hexagonal W₃MoSe₈ (P6̄m2, no. 187), cell parameters taken from W₃MoS₈
functional: rev-vdW-DF2
CBM effective mass: 0.35 mₑ

SnSe₂ (tin diselenide), isolated sheet
functional: DFT-r2SCAN
CBM depth below vacuum: 5.23 eV

monoclinic LaYTa₂O₈ (P2, no. 3)
functional: SevenNet-l3i5 (machine-learned potential)
ΔHf: -3.25 eV atom⁻¹

rhombohedral Na₂Hf₃Cl₈ (R3m, no. 160), under biaxial strain of +1.5% in the (112̄0) plane
functional: DFT-r2SCAN
remark: doubtful
hole eff. mass (directional harmonic avg.): 2.010 mₑ